Within HSE06, a neutral Au vacancy in BaAu3Bi3 (P63/m) (28-atom cell, from the pure elements) (remark: doubtful: it includes the strain energy of another functional's geometry) is found to have a defect formation energy of 0.72 eV.

Within TM, Hf2GeSb (P63/mmc) is found to have a density of states within about 0.4 eV of the Fermi level of 0.464 states/eV per atom.

Within PET-OMAD-S+D3(BJ) (machine-learned potential), triclinic Cl3INV (P-1) is found to have a volume of 23.7 Å³/atom.

the (110) cubic Ca-Y-Ag-Al compound CaYAgAl surface (F-43m) (thickness t = 12.8 Å) was studied in HSE06 (remark: doubtful: it includes the strain energy of another functional's geometry), where its surface energy equals 0.92 J/m2.

the (010) orthorhombic rubidium silver niobium sulfide Rb2AgNbS4 surface (Fddd) (thickness t = 13.5 Å) was studied in HSE06, where its surface energy equals 0.19 J/m2.

A neutral Sr vacancy (VSr) in orthorhombic Sr-In compound Sr2In3 (Fdd2) (30-atom supercell) was studied in r2SCAN, where its mean outward shift of the defect site's first shell of neighbours equals -0.030 Å and its largest shift of a host atom equals 0.147 Å.

Within r2SCAN, monoclinic Ga7N8Se (Cm) (long dopant–dopant distance) is found to have an interaction energy of the pair (negative for attraction) of -0.604 eV.

Al-site As (AsAl) (next to 9 Al and 3 Mn) in rhombohedral Mn-Al compound Mn5Al8 (R3m) (1-in-16 replacement) was studied in LDA (remark: doubtful: the smearing may have much effect on the result), where its net spin moment of the cell equals 0.017 μB and its largest spin moment on one atom equals 0.006 μB.